Simulation summary

AgCoYB2 (#119) | PET-OMat-S (machine-learned potential) | lowest ω_opt(Γ) (< 0 if imaginary) 127.9 cm⁻¹